Computed values

DFT-PBEsol predicts that Ni₄TiSiO₈ (space group F4̄3m) has a formation energy of -1.61 eV atom⁻¹.
revTPSS predicts that MoAl (space group Cmmm) has a volume per atom of 15.1 Å^3/atom.
DFT-r2SCAN gives YScGaN₃ (space group P3m1) a volume per atom of 11.8 Å^3/atom.
DFT-PBEsol gives ordered Hf₀.₅Ti₀.₅N (space group Pmmn) a near-Fermi-level density of states (DOS, window half-width ≈ 0.2 eV) of 0.357 states/eV per atom.